First-principles data

r²SCAN predicts that an In atom (neighbours O at 2.06, 2.13, 2.28, 2.32 and 2.48 Å; H at 1.80 Å; nearest metal Ga at 3.01 Å; 1.8 Å from the defect) at interstitial H (charge -1; as H on metal; nearest metals In at 1.8 Å, Zn at 2.7 Å, Zn at 2.7 Å, Ga at 2.9 Å and Ga at 3.3 Å) in low-density a-InGaZnO<sub>4</sub> model with ρ = 5.24 g·cm⁻³ (remark: such values missed their lab check, which had only other elements; a learned potential made the glass; usually not the lowest form at this charge) has a ¹¹⁵In C_Q of -238 MHz and an asymmetry parameter of the nuclear quadrupole interaction of 0.75.
r²SCAN predicts that an In atom (bonded to 5 O; to 6 O without the defect; 3.87 Å from the defect) at interstitial H (charge -1; as H on metal; nearest metals Zn at 1.9 Å, In at 1.9 Å, In at 2.1 Å, In at 3.2 Å and In at 3.3 Å) in amorphous In-Ga-Zn oxide (In:Ga:Zn = 2:2:1) (remark: such values missed their lab check, which had only other elements; a learned potential made the glass; usually not the lowest form at this charge) has a ¹¹⁵In C_Q of -284 MHz and an asymmetry parameter of the nuclear quadrupole interaction of 0.14.